Calculated properties

Q: What does DFT-r2SCAN give for RuCo₂Si₆ (#164)?
A: The V/N is 13.3 Å3/atom.